First-principles data

Crystal	Symmetry	Functional	Cross-section at the first peak of the O K edge by the Bethe-Salpeter equation [Mb]
Na2(NO3)I	R32	the Bethe-Salpeter equation for an X-ray absorption spectrum (on r2SCAN's bands)	2.444
K3(NO2)2I	Cm, No. 8	the Bethe-Salpeter equation for an X-ray absorption spectrum (on r2SCAN's bands)	2.976